Calculations on a sheet of MoW3S4Te4 with PBEsol (remark: doubtful: it includes the strain energy of another functional's geometry) yield a ΔE_f of -0.42 eV/atom.
Calculations on cubic SrF2 with PBEsol yield a ΔE_f of -3.97 eV/atom. Experiment gives SrF2 (Fm-3m) a formation enthalpy of -289 kcal/mol (298 K).
Calculations on PbSn2SSe2 (P3m1) with r2SCAN+rVV10 (remark: doubtful: it includes the strain energy of another functional's geometry) yield a ΔE_f of -0.54 eV/atom.
With LDA, we obtain for GaInAl3P3As2 (Pm, #6) (remark: doubtful: it includes the strain energy of another functional's geometry) a ΔE_f of -0.43 eV/atom.
Calculations on NbC (P63/mmc) with RPBE yield a ΔE_f of -0.50 eV/atom. As measured, NbC (Fm-3m) has a formation enthalpy of -33.2 kcal/mol (298 K).
With LDA, we obtain for Al5In2AsSb4P2 (Cm, #8) (remark: doubtful: it includes the strain energy of another functional's geometry) a ΔE_f of -0.25 eV/atom.
Calculations on an isolated sheet of PtSnSe4 (P2/m, #10) (1 layer) with PET-OMAD-S (machine-learned potential) (remark: doubtful: it includes the strain energy of another functional's geometry) yield a ΔE_f of -0.38 eV/atom.
Calculations on Fe2PBr (P4mm, #99) with PBE+rVV10L (remark: doubtful: it includes the strain energy of another functional's geometry) yield a ΔE_f of -0.07 eV/atom.
Calculations on GaIn2B3N3P3 (P31m, #157) with MS2 (remark: doubtful: it includes the strain energy of another functional's geometry) yield a ΔE_f of -0.26 eV/atom.
With PBEsol, we obtain for MnCoCTe (Pmn2_1, #31) a ΔE_f of 0.20 eV/atom.
Calculations on an isolated sheet of CdI2-type HfS2 (1 layer) with LAK (remark: doubtful: it includes the strain energy of another functional's geometry) yield a ΔE_f of -1.82 eV/atom.
With LDA, we obtain for TiZrSi2 (P2_1/m, #11) (remark: doubtful: it includes the strain energy of another functional's geometry) a ΔE_f of -0.88 eV/atom.